Computed values

At the ωB97M-V//ωB97X-D3(BJ) level, the gas-phase protolysis Ru(C2H5)Cp(CO)2 + HN(CH3)2 → Ru(N(CH3)2)Cp(CO)2 + C2H6 (remark: this method missed its lab check on transition metals' reaction enthalpies) shows a reaction enthalpy ΔHr (298 K) of 17.7 kJ/mol, a free enthalpy of reaction ΔrG at 100 °C and 1 bar of 26.7 kJ/mol, a free enthalpy of reaction ΔrG at 200 °C and 1 bar of 29.2 kJ/mol, a free enthalpy of reaction ΔrG at 300 °C and 1 bar of 31.7 kJ/mol and a free enthalpy of reaction ΔrG at 400 °C and 1 bar of 34.2 kJ/mol.
According to r2SCAN+rVV10//PBE0-D3(BJ), the gas-phase reaction cyclo[C(CH2)CHCHCHCH] → cyclo[C(CH2)CHCCHCH] + H (remark: not checked against measurements) has a heat of reaction, ΔH, at 298 K of 463.8 kJ/mol.
At the PBE0-D3(BJ)//ωB97X-D3(BJ) level, Zn(CH3)2 + SiH3N(CH3)2 → Zn(N(CH3)2)(CH3) + SiH3CH3 (ligand exchange, gas phase) (remark: not checked against measurements) shows a reaction enthalpy ΔHr (298 K) of 19.9 kJ/mol.
According to CCSD(T)//ωB97X-D3(BJ), HfF4 + CH3 → HfF3 + CH3F (abstraction, gas phase) (remark: the same calculation in ωB97M-V missed its lab check on transition metals' reaction enthalpies; strong spin-orbit coupling is left out) has a reaction enthalpy ΔHr (298 K) of 209.4 kJ/mol.
At the ωB97M-V//PBE0-D3(BJ) level, the gas-phase reaction SbH2(SMe) → SbH + MeSH (remark: not checked against measurements) shows a ΔrH(298 K) of 128.8 kJ/mol, a Gibbs free energy of reaction at 298 K and 1 bar of 87 kJ/mol, a Gibbs free energy of reaction at 500 K and 1 bar of 58 kJ/mol and a Gibbs free energy of reaction at 700 K and 1 bar of 30 kJ/mol.
At the ωB97M-V//ωB97X-D3(BJ) level, the gas-phase insertion reaction of SiF2 with CuCl giving Cu(SiClF2) (remark: this method missed its lab check on transition metals' reaction enthalpies) shows a reaction enthalpy ΔHr (298 K) of -165.4 kJ/mol, a free enthalpy of reaction ΔrG at 100 °C and 1 bar of -110.0 kJ/mol, a free enthalpy of reaction ΔrG at 200 °C and 1 bar of -95.1 kJ/mol, a free enthalpy of reaction ΔrG at 300 °C and 1 bar of -80.3 kJ/mol and a free enthalpy of reaction ΔrG at 400 °C and 1 bar of -65.7 kJ/mol.
According to r2SCAN-D4//ωB97X-D3(BJ), the gas-phase protolysis Ni(CH2CHCH2)Cp + HI → Ni(CH2CHCH2)I + CpH (remark: the same calculation in ωB97M-V missed its lab check on transition metals' reaction enthalpies) has a reaction enthalpy ΔHr (298 K) of 38.5 kJ/mol.
At the rev-vdW-DF2//PBE0-D3(BJ) level, the gas-phase reaction cyclo[CH(CH2CH3)CH2CH2CH2CH2CH2] → cyclo[C(CH2CH3)CH2CH2CH2CH2CH] + H2 (remark: not checked against measurements) shows a heat of reaction, ΔH, at 298 K of 101.0 kJ/mol.
At the r2SCAN-D4//PBE0-D3(BJ) level, the gas-phase reaction InEt3 + H2O → InEt2(OH) + C2H6 (remark: not checked against measurements) shows a ΔrH(298 K) of -88.4 kJ/mol.
According to PBE0-D3(BJ), the gas-phase reaction Mg(NiPr2)2 → Mg(NHiPr)(NiPr2) + propene (remark: not checked against measurements) has a ΔrH(298 K) of 89.1 kJ/mol and a reaction entropy at a temperature of 298 K and a pressure of 1 bar of 202 J/(mol K).
At the ωB97M-V//PBE0-D3(BJ) level, the gas-phase reaction In(OMe) → InH + HCHO (remark: not checked against measurements) shows a ΔrH(298 K) of 180.8 kJ/mol, a Gibbs free energy of reaction at 298 K and 1 bar of 145 kJ/mol, a Gibbs free energy of reaction at 500 K and 1 bar of 119 kJ/mol and a Gibbs free energy of reaction at 700 K and 1 bar of 92 kJ/mol.
At the r2SCAN-D4//PBE0-D3(BJ) level, the gas-phase reaction Al(CH3)BrCl → Al(CH3)Cl + Br (remark: not checked against measurements) shows a heat of reaction, ΔH, at 298 K of 420.5 kJ/mol.
At the CCSD(T)//PBE0-D3(BJ) level, the gas-phase reaction CH3NCO → CH3N + CO (remark: not checked against measurements) shows a heat of reaction, ΔH, at 298 K of 300.1 kJ/mol.
At the ωB97M-V//ωB97X-D3(BJ) level, the abstraction reaction TiBr4 + H → TiBr3 + HBr in the gas phase (remark: this method missed its lab check on transition metals' reaction enthalpies) shows a reaction enthalpy ΔHr (298 K) of -89.2 kJ/mol, a free enthalpy of reaction ΔrG at 100 °C and 1 bar of -111.5 kJ/mol, a free enthalpy of reaction ΔrG at 200 °C and 1 bar of -117.5 kJ/mol, a free enthalpy of reaction ΔrG at 300 °C and 1 bar of -123.1 kJ/mol and a free enthalpy of reaction ΔrG at 400 °C and 1 bar of -128.6 kJ/mol.
At the ωB97M(2)//PBE0-D3(BJ) level, the gas-phase reaction Li(acac) + H2O → Li(OH) + Hacac (acac: acetylacetonato) (remark: not checked against measurements) shows a ΔrH(298 K) of 144.5 kJ/mol.
According to CCSD(T)//PBE0-D3(BJ), the gas-phase reaction AlMe2(OiPr) + H2O → AlMe2(OH) + iPrOH (remark: not checked against measurements) has a ΔrH(298 K) of 2.4 kJ/mol.